Simulation summary

| crystal | space group | case | method | remark | result |
|---|---|---|---|---|---|
| vacuum-separated HfO₂ (010) slab containing 6 cation planes and constructed from the non-centrosymmetric orthorhombic structure (space group Pca2_1) | - | polarization along c, NH substituted for O on both surfaces, 1 per surface per 26 Å² cell | r2SCAN+rVV10 | not checked against measurements | surface energy (mean of both faces, relative to the crystal and free NH3 and H2O at 0 K) 3.02 J/m2; energy relative to the bulk monoclinic (P21/c) phase and free NH3 and H2O at 0 K 872.0 meV per cation; energy of the crystal that it was cut from relative to the bulk monoclinic (P21/c) phase 44.8 meV per cation; energy change from the bare film (per O replaced by NH, taking up NH3 and giving off H2O, negative if favorable) 1.136 eV |
| a free-standing (011) film of 8 cation layers cut from monoclinic (P21/c) Hf0.5Zr0.5O2 | - | Hf and Zr in alternate planes, with 2 H2O taken up on each face per 38 Å² cell | PBEsol on r2SCAN+rVV10 geometries | the same calculation in r2SCAN+rVV10 missed its lab check | surface energy (mean of both faces, relative to the crystal and free H2O at 0 K) 0.16 J/m2; energy change from the bare film (per H2O taken up, negative if favorable) -1.646 eV |
| a free-standing (001) film of 6 cation layers cut from monoclinic (P21/c) ZrO2 | - | with 1 × (O replaced by 2 F) on each face per 27 Å² cell | one-shot HSE06 on r2SCAN+rVV10 orbitals and geometries | not checked against measurements | surface energy (mean of both faces, relative to the crystal and free HF and H2O at 0 K) -0.10 J/m2; energy relative to the bulk monoclinic (P21/c) phase and free HF and H2O at 0 K -27.0 meV per cation; energy change from the bare film (per O replaced by 2 F, taking up HF and giving off H2O, negative if favorable) -2.635 eV; change in ionisation energy from the bare film (from the bulk band edge, mean of both faces) 0.10 eV |
| cubic titanium nitride (TiN) | Fm-3m | (301) surface plane, vicinal to (100), no surface reconstruction | DFT (PBEsol) | not checked against measurements | surface energy 2.05 J/m2 |
| WSi2 | - | (3 3 -2) surface, C11b structure, unreconstructed, vicinal to (110), third lowest-energy edge termination in PBEsol at midway chemical potentials, whose least coordinated atom is W with 5 neighbours, with 1 fewer Si atom per period than the crystal and its terraces would have | LDA on rescaled PBEsol geometries | not checked against measurements | surface energy (chemical potentials midway between the pure elements' limits) 3.12 J/m2 |
| a free-standing (111) film of 5 cation layers cut from brookite (Pbca) TiO2 | - | indexed on a 9.2 × 5.4 × 5.1 Å cell, bare | r2SCAN+rVV10 | not checked against measurements | surface energy (mean of both faces) 1.22 J/m2; magnitude of the difference between its faces' vacuum levels 0.00 eV |
| free-standing (01-11) film of 6 cation layers cut from hexagonal (P-3m1) La2O3 | - | 2×1 slab with HF adsorbed on both sides, 5 per 55 Å² on each, indexed to a 3.9 × 3.9 × 6.1 Å cell | one-shot HSE06 on r2SCAN+rVV10 orbitals and geometries | not checked against measurements | surface energy (mean of both faces, relative to the crystal and free HF at 0 K) -1.93 J/m2; energy relative to the bulk hexagonal (P-3m1) phase and free HF at 0 K -549.9 meV per cation; energy change from the bare film (per HF taken up, negative if favorable) -1.780 eV |